Zn5Al2S8 in I-4m2, no. 119 | LMBJ | calculated minimum direct band gap 3.727 eV